Simulation summary

Within PET-OMat-S (machine-learned potential), Mn3Pt7 (C2/m) (-2% uniaxial deformation along [010]) is found to have an E_strained − E_unstrained of 2.463 meV atom⁻¹ and a uniaxial normal stress (compression negative) of -2.563 GPa. Within DFT-PBEsol, ordered Cs1.5Rb1.5Bi (P3m1) ((0001)-plane biaxial strain: +1.6%) is found to have a DOS within ~0.2 eV of EF of 0.672 states/eV per atom, an E_strained − E_unstrained of 1.824 meV atom⁻¹ and an average of the two in-plane principal stresses (tension taken as positive) of 0.350 GPa. CIN (R3m) was studied in MVS, where its calculated smallest valence-to-conduction band gap at the same k-point equals 5.264 eV. HfV2SiC4 (P3m1) (at 8 GPa) was studied in PET-OMAD-S (machine-learned potential), where its V/N equals 11.4 Å3/atom. In2AlPAs2 (P3m1) (at p = 3 GPa) was studied in SCAN, where its mh* (harmonic average over directions) equals 0.180 m0. In the lab, MnSn2 (CuAl2 (C16) type, I4/mcm) shows an ordered moment of 2.36 μB (for Mn, 77 K, neutron diffraction). Within TM, manganese distannide (P4/mmm) (remark: not the ground state) is found to have a DOS within ~0.2 eV of EF of 0.625 states/eV per atom, a ⟨vF⟩ of 5.622 10⁵ m/s, a spin polarisation of the electronic states near the Fermi level of -7.43 % and a largest local magnetic moment (spin contribution) of 3.044 Bohr magnetons. Within DFT-PBEsol, bismuth-IV (uniaxial [001] strain of +4.5%, laterally clamped) is found to have a uniaxial normal stress (compression negative) of 3.225 GPa. Au2CuAlTe4 (Aem2) (at p = 1.5 GPa) was studied in DFT (LDA), where its DOS within ~0.4 eV of EF equals 0.515 states/eV per atom. In3Al3P4As2 (P3m1) ((0001)-plane biaxial strain: +3%) was studied in AM05, where its average electron effective mass equals 0.08 m0. Within DFT-PBEsol, Ti3Ru2Cu (P4/mmm) (+2.4% uniaxial deformation along [001]) is found to have a V/N of 14.2 Å3/atom. A sheet of ScGeBiTe4 (isotropic in-plane strain of +0.5%) was studied in DFT-PBEsol (remark: doubtful), where its ionization potential equals 5.72 eV. Within DFT-HSE06, HgBe2SeTe2 (C222) (remark: doubtful) is found to have a calculated smallest valence-to-conduction band gap at the same k-point of 1.177 eV. As measured, unstrained Bi2O3 (α) has a band gap of 2.85 eV (indirect). Within DFT-PBEsol, bismuth(III) oxide (P31c) ((0001)-plane biaxial strain: -1.2%) is found to have a calculated E_gap of 1.44 eV. Within DFT-HSE06, Hf2Zr2RuRh3 (Pm) (Amm2 ordering, 20% unlike pairs) is found to have a calculated E_gap of 0.00 eV. Cr2Co3 (I4/mmm) (at p = 20 GPa) was studied in DFT-r2SCAN (remark: doubtful), where its spin polarisation of the electronic states near the Fermi level equals -17.26 %. NbPdSi (Pnma) (+2% uniaxial deformation along [100]) was studied in HISS, where its DOS within ~0.4 eV of EF equals 0.389 states/eV per atom, its E_strained − E_unstrained equals 3.648 meV atom⁻¹ and its uniaxial normal stress (compression negative) equals 3.943 GPa.